First-principles data

As measured, NaSn0.5Mn0.5S2 (alloy, trigonal, R-3m) has a band gap of 0.7 eV. With HSE06, we obtain for tetragonal Na2MnSnS4 (I-4, No. 82) a computed least direct gap of 3.09 eV, a computed band gap with spin-orbit coupling of 3.09 eV, a density of 2.78 g/cm³ and an energy above competing phases of 1 meV/atom.
Calculations on hexagonal DyCo3B2 (P6/mmm, No. 191) with r2SCAN yield a formation energy of -0.4 eV per atom.
Calculations on tetragonal Ti6Al2N (I4/mmm, No. 139) with r2SCAN yield a bulk modulus of 143 GPa.
With HSE06, we obtain for monoclinic Cu2Al6O5(BO3)4 (Cm, No. 8) a computed least direct gap of 4.15 eV.
Calculations on alpha-KAlH4 with the RPA on a reaction (on r2SCAN's orbitals) yield a mean energy to give off all its H2 by the RPA of 0.86 eV per molecule.
Calculations on ZnRh2O4 (Fd-3m) with r2SCAN+rVV10 yield a formation energy of -1.2 eV per atom.
Calculations on tetragonal Cu3SiO4 (I-42m, No. 121) with spin-polarised G0W0 from r2SCAN yield a margin from the conduction edge up to the lowest empty d level by G0W0 from r2SCAN of 0.00 eV.
Calculations on cubic MgCu4In (F-43m, No. 216) with r2SCAN yield a formation energy of -0.1 eV per atom.
Calculations on cubic V2SiO4 (Fd-3m, No. 227) with derived from the RPA on the spins' coupling (on r2SCAN+U's orbitals) yield a lead of the best antiparallel order over parallel spins by the RPA of 315 meV per magnetic atom.
With G0W0 with spin-orbit coupling, we obtain for monoclinic Ba6Sc2Ga4O15 (P2/c, No. 13) a computed band gap of 5.7 eV.
With AMSET (on r2SCAN's bands), we obtain for tetragonal Ga4SnSb2Se (I-42m, No. 121) a mobility of electrons in the cell of 11053.6 cm²/(V s) and a mobility of holes in the cell of 341.7 cm²/(V s).
With r2SCAN, we obtain for a (21-31) slab of rhombohedral Co4GaSn3 (R3, No. 146) a surface energy of 1.0 J/m².